Ba₂H₄Pd [I4/mmm] was studied in PBEsol, where its Voigt–Reuss–Hill shear modulus equals 12.14 GPa, its Young's modulus (Voigt–Reuss–Hill average) equals 32.57 GPa, its second-order elastic constant C11 equals 68.05 GPa, its second-order elastic constant C12 equals 19.12 GPa and its second-order elastic constant C13 equals 20.59 GPa.

Mg₄NiRh [I422] was studied in PBEsol, where its Voigt–Reuss–Hill shear modulus equals 32.11 GPa, its Young's modulus (Voigt–Reuss–Hill average) equals 83.21 GPa, its second-order elastic constant C11 equals 98.30 GPa, its second-order elastic constant C12 equals 67.84 GPa, its second-order elastic constant C13 equals 39.21 GPa and its second-order elastic constant C33 equals 121.6 GPa.

Within PET-MAD-S 1.6 (machine-learned potential), AuTiZr₂ [P4₂/mmc] is found to have a Voigt–Reuss–Hill shear modulus of 53.50 GPa, a Young's modulus (Voigt–Reuss–Hill average) of 138.8 GPa, a second-order elastic constant C11 of 208.2 GPa, a second-order elastic constant C12 of 70.56 GPa, a second-order elastic constant C13 of 66.11 GPa and a second-order elastic constant C33 of 205.3 GPa.

Within PET-OMat-S (machine-learned potential), Cd₄MgSe₅TeZn [Cm] is found to have a Voigt–Reuss–Hill shear modulus of 16.00 GPa, a Young's modulus (Voigt–Reuss–Hill average) of 42.77 GPa, an ω_max(Γ) of the simulation cell of 279.6 1/cm, a mixing enthalpy with respect to Cm Cd₄Zn₂Se₅Te and Cm Cd₄Mg₂Se₅Te of 8.876 meV per atom, a Poisson's ratio from the Hill-averaged bulk and shear moduli of 0.337 and a longitudinal sound velocity vl (polycrystalline) of 3.607 km s⁻¹.

CSi₁₁ [Pmm2] was studied in PBEsol, where its Voigt–Reuss–Hill shear modulus equals 65.33 GPa, its Young's modulus (Voigt–Reuss–Hill average) equals 161.3 GPa, its Poisson's ratio from the Hill-averaged bulk and shear moduli equals 0.234, its empirical-model Hv equals 9.865 GPa, its longitudinal sound velocity vl (polycrystalline) equals 8.764 km s⁻¹ and its speed of sound (shear waves, polycrystal) equals 5.164 km s⁻¹.

Cd₄HgMgSe₅Te [Cm] was studied in PET-OMat-S (machine-learned potential), where its Voigt–Reuss–Hill shear modulus equals 14.45 GPa, its Young's modulus (Voigt–Reuss–Hill average) equals 38.86 GPa, its Poisson's ratio from the Hill-averaged bulk and shear moduli equals 0.345, its longitudinal sound velocity vl (polycrystalline) equals 3.358 km s⁻¹, its speed of sound (shear waves, polycrystal) equals 1.635 km s⁻¹ and its Debye temperature from elastic constants equals 174.8 K.

Within PET-OMAD-S (machine-learned potential), Al₃AuIn₂Sc₃ [P6̄2m] is found to have a Voigt–Reuss–Hill shear modulus of 46.99 GPa, a Young's modulus (Voigt–Reuss–Hill average) of 119.2 GPa, a second-order elastic constant C11 of 135.2 GPa, a second-order elastic constant C12 of 52.12 GPa, a second-order elastic constant C13 of 65.38 GPa and a second-order elastic constant C33 of 135.1 GPa.

Within PET-OMat-S (machine-learned potential), ZrWSi [Pnma] is found to have a Voigt–Reuss–Hill shear modulus of 110.4 GPa, a Young's modulus (Voigt–Reuss–Hill average) of 275.4 GPa, a Poisson's ratio from the Hill-averaged bulk and shear moduli of 0.247, a longitudinal sound velocity vl (polycrystalline) of 5.771 km s⁻¹, a speed of sound (shear waves, polycrystal) of 3.345 km s⁻¹ and a Debye temperature from elastic constants of 429.8 K.

Within PET-OMAD-S (machine-learned potential), SiTaZr [I4/mmm] is found to have a Voigt–Reuss–Hill shear modulus of 53.63 GPa, a Young's modulus (Voigt–Reuss–Hill average) of 143.8 GPa, a total energy with respect to the P4/nmm structure of -16.22 meV per atom and a Poisson's ratio from the Hill-averaged bulk and shear moduli of 0.341.

Within PET-OMAD-S (machine-learned potential), MoPt [P4/mmm] is found to have a Voigt–Reuss–Hill shear modulus of 155.3 GPa, a Young's modulus (Voigt–Reuss–Hill average) of 394.2 GPa, a second-order elastic constant C11 of 555.9 GPa, a second-order elastic constant C12 of 130.2 GPa, a second-order elastic constant C13 of 180.5 GPa and a second-order elastic constant C33 of 467.3 GPa.

Within MACE-MPA-0 (machine-learned potential), C₆HfNb₃Ta₂ [P3m1] is found to have a Voigt–Reuss–Hill shear modulus of 198.0 GPa, a Young's modulus (Voigt–Reuss–Hill average) of 497.5 GPa, a second-order elastic constant C11 of 589.2 GPa, a second-order elastic constant C12 of 196.3 GPa, a second-order elastic constant C13 of 228.4 GPa and a second-order elastic constant C33 of 573.8 GPa.

Within LDA, AsCa₂KRbSb [P4mm] is found to have a Voigt–Reuss–Hill shear modulus of 9.90 GPa, a Young's modulus (Voigt–Reuss–Hill average) of 25.98 GPa, a second-order elastic constant C11 of 46.04 GPa, a second-order elastic constant C12 of 4.87 GPa and a second-order elastic constant C13 of 17.04 GPa.

Within MACE-MPA-0 (machine-learned potential), Ta2Ru6Al3Zn [I4mm] is found to have a Voigt–Reuss–Hill shear modulus of 112.5 GPa, a Young's modulus (Voigt–Reuss–Hill average) of 285.9 GPa, an ω_max(Γ) of the simulation cell of 322.2 1/cm, a mixing enthalpy with respect to P4/mmm TaRu₃Al₂ and P4/mmm TaRu₃Zn₂ of 0.957 meV per atom, a Poisson's ratio from the Hill-averaged bulk and shear moduli of 0.271 and a longitudinal sound velocity vl (polycrystalline) of 5.811 km s⁻¹.

Within PET-OMAD-S (machine-learned potential), GaN₄PZn₂ [I4̄] is found to have a Voigt–Reuss–Hill shear modulus of 93.36 GPa, a Young's modulus (Voigt–Reuss–Hill average) of 240.3 GPa, a second-order elastic constant C11 of 274.3 GPa, a second-order elastic constant C12 of 137.1 GPa, a second-order elastic constant C13 of 155.0 GPa and a second-order elastic constant C33 of 250.3 GPa.

MgOY₃ [Pm3̄m] was studied in MACE-MPA-0 (machine-learned potential), where its Voigt–Reuss–Hill shear modulus equals 41.86 GPa, its Young's modulus (Voigt–Reuss–Hill average) equals 105.4 GPa, its second-order elastic constant C11 equals 112.4 GPa, its second-order elastic constant C12 equals 53.00 GPa, its second-order elastic constant C44 equals 52.70 GPa and its Poisson's ratio from the Hill-averaged bulk and shear moduli equals 0.259.

Within MACE-MPA-0 (machine-learned potential), Rb2ZnCl2Br2 [I4/mmm] is found to have a Voigt–Reuss–Hill shear modulus of 7.50 GPa, a Young's modulus (Voigt–Reuss–Hill average) of 19.44 GPa, a second-order elastic constant C11 of 28.84 GPa, a second-order elastic constant C12 of 10.08 GPa, a second-order elastic constant C13 of 9.89 GPa and a second-order elastic constant C33 of 25.33 GPa.